DFT results

Task: estimate the HISS result for hexagonal CoMnGe(10-10) (space group P63/mmc) (t_film = 3.5 Å).
Answer: magnetic moment per atom 1.97 μ_B/atom

Q: What does r²SCAN give for a neutral vacancy on the tellurium sublattice (VTe) in trigonal Pd2IrTe6 (space group P-31m) (27-site supercell, all Δμ = 0 relative to the elemental phases)?
A: The defect formation energy is 1.81 eV.